Compound	Symmetry	System	Theory	Result
L10 MnGa	P4/mmm	(110) surface, 7.7 Å film	r2SCAN meta-GGA	net magnetic moment μ 1.68 μB/atom
(11-20)-oriented C1 Ge1 Si2 surface	R3m	5.3 Å thick film	GGA-PBEsol	average distance from each atom to its closest neighbor 1.997 Å; slab thickness between the outermost nuclei 4.526 Å; shortest nearest-neighbor distance 1.800 Å